DFT results

When lead telluride (I4/mmm) is calculated with SCAN+rVV10, the density of states within about 0.2 eV of the Fermi level is 0.083 states/eV per atom.